DFT results

Formula, Symmetry, Case, Method, Remark, Isotropic hyperfine parameter a for ²⁷Al [MHz], ²⁷Al dipolar hyperfine coupling b (A∥ = a_iso + 2b) [MHz]
wurtzite AlN, "P63mc, no. 186", "substitutional osmium on the aluminum site, charge -1, spin 1, about C3v symmetry, nucleus: Al with 4 N at 1.87 to 1.93 Å, 3.27 Å from the atom with the most spin, mean of 3 alike", DD-PBE0 on HSE06 geometries, the isotropic part lacks core polarization, 5.30, 0.48